DFT results

We ran PET-OMat-S (machine-learned potential) on Y3LuNi4Sb4 (P-43m, no. 215) and found that its formation energy is -0.90 eV/atom.
We ran WC on TaNbP2O10 (P4mm) and found that its transverse speed of sound in a polycrystal is 3.764 km/s and its elastic Debye temperature is 547.7 K.
We ran PBE on neutral antisite Cd on the Te sublattice (CdTe) (next to 3 Cd and 1 Zn) in ordered Cd0.5Zn0.5Te (R3m, no. 160) (28-atom supercell) and found that its mean outward shift of the defect site's first shell of neighbours is -0.020 Å and its largest shift of a host atom is 0.292 Å.
We ran r2SCAN on HfTi2VO8 (P-1, no. 2) (remark: doubtful: it includes the strain energy of another functional's geometry) and found that its formation energy is -3.21 eV/atom.
We ran PBE on ordered Hf0.5Ti0.5Si (11-20) (R-3m, no. 166) (slab thickness = 5.7 Å) and found that its density of states within about 0.2 eV of the Fermi level is 0.795 states/eV per atom.
We ran PET-OMAD-S (machine-learned potential) on Hf4CN2 (100) (I-4m2, no. 119) (slab thickness = 4.5 Å) and found that its surface energy is 1.68 J/m2.
When a neutral Te vacancy (next to 3 Bi and 3 Sn) in a sheet of SnBiSbTe4 (28-atom cell) is calculated with HSE06@PBE (remark: doubtful), the ionization energy is 4.54 eV.
When t-hafnium(IV) oxide (101) (slab thickness = 11.7 Å) is calculated with PBEsol, the surface energy is 1.24 J/m2.
We ran r2SCAN on an atomically thin sheet of BiSbS3 (Cm, no. 8) (2 ML) (remark: doubtful) and found that its ionization energy is 6.41 eV.
We ran MACE-MPA-0 (machine-learned potential) on CaGe2Sn3O6 (Cm, no. 8) and found that its volume is 18.7 Å³/atom.
We ran r2SCAN+rVV10 on ordered Ga0.5Al1.5BAs2P (Cm, no. 8) (remark: doubtful: it includes the strain energy of another functional's geometry) and found that its formation energy is -0.29 eV/atom.
When a neutral native Ta interstitial (Ta_i) in ordered Ta0.75Nb0.25NO (Cm, no. 8) (supercell size: 36 atoms, reference: pure elements) is calculated with LDA (remark: doubtful: it includes the strain energy of another functional's geometry), the formation energy is 0.30 eV.
We ran PBE+D3(BJ) on an atomically thin sheet of SnSSe (C2/m, no. 12) (2 ML) and found that its computed smallest direct gap is 0.864 eV.
We ran AM05+U on Na on the Li site (NaLi) in LiSr2CoN2 (P42/mnm, no. 136) (1 in every 4 substituted) and found that its net spin moment of the cell is 8 μB and its largest spin moment on one atom is 1.848 μB.
We ran PBEsol on a neutral vacant O site (VO) (site 2 of 3) in Na4SnO3 (P1, no. 1) (32-atom supercell) and found that its mean outward shift of the defect site's first shell of neighbours is 0.086 Å and its largest shift of a host atom is 0.206 Å.
We ran optB86b-vdW on a sheet of SiTe2 and found that its density of states within about 0.4 eV of the Fermi level is 0.459 states/eV per atom.